Calculated properties

## C₂₄H₄₀N₂O₄ (P-1, triclinic)
r²SCAN+SOC results
valence-band spin splitting: 0.00 meV
valence-band spin-splitting constant: 0.00 eV Å
conduction-band spin splitting Δ_c: 0.00 meV
conduction-band spin-splitting coefficient α: 0.00 eV Å